Computed values

At the B2GP-PLYP-D3(BJ)//ωB97X-D3(BJ) level, the gas-phase dissociation RhCp(CO)(N2) → Rh(CO)(N2) + Cp (remark: not checked against measurements) shows a bond dissociation energy at 0 K of 3.48 eV. At the ωB97M-V//ωB97X-D3(BJ) level, the gas-phase dissociation SiH3Et → SiH2Et + H (remark: not checked against measurements) shows a bond dissociation energy at 0 K of 3.96 eV. At the ωB97M-V//ωB97X-D3(BJ) level, the unimolecular gas-phase decomposition of Mo(C$_{2}$H$_{4}$)(CO)$_{3}$ to Mo(C$_{2}$H$_{4}$)(CO)$_{2}$ + CO (remark: not checked against measurements) shows a bond dissociation energy at 0 K of 1.75 eV. According to r²SCAN-D4//ωB97X-D3(BJ), bond scission in a free Zn(OH) molecule yielding Zn and OH (remark: not checked against measurements) has a bond dissociation energy at 0 K of 1.93 eV. According to PBE0-D3(BJ)//ωB97X-D3(BJ), the unimolecular gas-phase decomposition of AlH$_{2}$(AsH$_{3}$) to AlH$_{2}$ + AsH$_{3}$ (remark: not checked against measurements) has a bond dissociation energy at 0 K of 0.53 eV. At the ωB97M-V//ωB97X-D3(BJ) level, the gas-phase dissociation SiCpCl3 → SiCpCl2 + Cl (remark: not checked against measurements) shows a bond dissociation energy at 0 K of 4.85 eV. At the r²SCAN-D4//ωB97X-D3(BJ) level, the unimolecular gas-phase decomposition of MgF(OH) to MgF + OH (remark: not checked against measurements) shows a bond dissociation energy at 0 K of 4.43 eV. At the PBE0-D3(BJ)//ωB97X-D3(BJ) level, the gas-phase dissociation MoCl(PMe3)2 → MoCl(PMe3) + PMe3 (remark: not checked against measurements) shows a bond dissociation energy at 0 K of 1.00 eV. According to ωB97M-V//ωB97X-D3(BJ), the gas-phase dissociation IrCp(PMe3) → IrCp + PMe3 (remark: not checked against measurements) has a bond dissociation energy at 0 K of 2.85 eV. According to r²SCAN-D4//ωB97X-D3(BJ), the dissociation of gaseous (InBr$_{3}$)2 into its monomers (remark: not checked against measurements) has a bond dissociation energy at 0 K of 1.17 eV. According to PBE0-D3(BJ)//ωB97X-D3(BJ), the gas-phase dissociation SiH(NHMe) → SiH + NHMe (remark: not checked against measurements) has a bond dissociation energy at 0 K of 4.18 eV. According to CCSD(T)//ωB97X-D3(BJ), the gas-phase dissociation SiMe2(OEt) → SiMe2 + OEt (remark: not checked against measurements; a structure keeps a stray imaginary mode) has a bond dissociation energy at 0 K of 3.77 eV.